Calculated properties

## TaNi (P4/nmm)
PBEsol results
bulk modulus: 230 GPa

## Hf3CP2 (Immm)
PBEsol results
bulk modulus: 171 GPa

## ordered In0.5Al0.5P0.75Sb0.25 (Amm2)
PBEsol results
bulk modulus: 67 GPa

## Zr2AuGa (Pmmm)
PET-OMat-S (machine-learned potential) results
bulk modulus: 113 GPa

## GaAl5N3As3 (P3m1)
PBEsol results
bulk modulus: 104 GPa

## Pd2AgAl (P4/mmm)
PBEsol results
bulk modulus: 159 GPa

## Ga2SeS4 (C2/m)
MACE-MPA-0+D3(BJ) (machine-learned potential) results
bulk modulus: 28 GPa

## InAl3Sb2As2 (Amm2)
HSE06 results
bulk modulus: 60 GPa

## Ti5Fe (P4/mmm)
MACE-MPA-0 (machine-learned potential) results
bulk modulus: 142 GPa

## CaLuGaSi (Amm2)
PET-MAD-S 1.6 (machine-learned potential) results
bulk modulus: 62 GPa

## cadmium silicon phosphide chalcopyrite
PBEsol results
bulk modulus: 83 GPa
expt.: bulk modulus = 97 GPa (chalcopyrite)

## ZrNb2Te6 (P-31m)
r2SCAN+rVV10 results
bulk modulus: 34 GPa

## ordered W0.5Mo0.5N (P3m1)
HSE06 results
bulk modulus: 309 GPa

## ordered HgS0.25Se0.5Te0.25 (Pmm2)
PET-OMAD-S (machine-learned potential) results
bulk modulus: 48 GPa

## ScZrTi2As2 (I4mm)
MACE-MPA-0 (machine-learned potential) results
bulk modulus: 139 GPa

## LaGaAl (C2/m)
PBEsol results
bulk modulus: 68 GPa

## ordered Cd0.5Zn0.5Rh (Fm-3m)
HISS results
bulk modulus: 171 GPa

## BaMgAg2Si (I-4m2)
HSE06 results
bulk modulus: 48 GPa

## MgScAlS4 (Imma)
PET-OMAD-S (machine-learned potential) results
bulk modulus: 82 GPa

## PtNiSe4 (C2/m)
rVV10 results
bulk modulus: 59 GPa

## HgGeS (P3m1)
rVV10 results
bulk modulus: 24 GPa

## Lu3Al (Pm-3m)
r2SCAN results
bulk modulus: 58 GPa

## MgAg2SiS4 (Pmn21)
PBEsol results
bulk modulus: 63 GPa

## In2H2O2SeS (Pm)
PBEsol results
bulk modulus: 46 GPa

## Ti4NiCu (P4/mmm)
PBEsol results
bulk modulus: 145 GPa

## ZnInGaSeS2Te (P1)
PBEsol results
bulk modulus: 39 GPa

## Ba3Ti2O7 (I4/mmm)
rigid-ion Morse (force field) results
bulk modulus: 121 GPa

## K2NaAs (F-43m)
PBEsol results
bulk modulus: 19 GPa

## Nb2IrCu (P4/mmm)
SevenNet-0 (machine-learned potential) results
remark: doubtful: it relaxed to a cell whose proportions differ from the given one's by over 8%
bulk modulus: 124 GPa

## Al7As5Sb2 (I-4m2)
PBEsol results
bulk modulus: 66 GPa

## BaPdAgGa (R3m)
PBEsol results
bulk modulus: 54 GPa

## Pt2Co3 (R-3m)
PBEsol results
bulk modulus: 252 GPa